| compound | system | functional | remark | ETS(covered) − ETS(clean), both relative to the gas phase [eV] |
|---|---|---|---|---|
| reaction Ru(cymene)(chd)* → Ru(cyclo[CH2CHCHCHCHCH])(cymene)* + H* on Ru(0001) precovered with 5.0 H per nm² | 1.59 nm² cell, chd: 1,3-cyclohexadiene, cymene: p-cymene | RPBE//rev-vdW-DF2 | the search may have missed a lower arrangement of the layer | 0.10 |
| the reaction Mo(CO)6* + O* → Mo(CO)5* + CO2* on Mo(110) precovered with 4.6 O per nm² | 1.75 nm² cell | RPBE//rev-vdW-DF2 | the barrier may be too high, as the path starts above the reactants' lowest state; the clean surface's cell may differ in width | 1.18 |